- In$_{2}$AsSb (space group P-4m2): PBEsol mean density of states in a window of roughly ±0.2 eV centred on E$_{F}$ 0.408 states/eV per atom
- TaMoS$_{2}$Se$_{2}$, 2D sheet: r2SCAN mean density of states in a window of roughly ±0.2 eV centred on E$_{F}$ 0.420 states/eV per atom
- B2 CoFe (space group Pm-3m), +1.6% uniaxial strain along [001]: PBE mean density of states in a window of roughly ±0.2 eV centred on E$_{F}$ 0.680 states/eV per atom, mean Fermi velocity ⟨v$_{F}$⟩ 3.986 10⁵ m/s, spin polarization near the Fermi level -53.88 %, maximum spin magnetic moment on a single atom 2.804 μ_B, elastic strain energy 1.626 meV atom⁻¹, σ$_{uniaxial}$ (tensile > 0) 2.782 GPa [observed: unstrained CoFe (CuZn type, Pm-3m): ordered moment 3 μB (for Fe, ordered state)]
- LiTi$_{3}$O$_{4}$ (space group Cmmm), at 20 GPa: r2SCAN mean density of states in a window of roughly ±0.2 eV centred on E$_{F}$ 0.376 states/eV per atom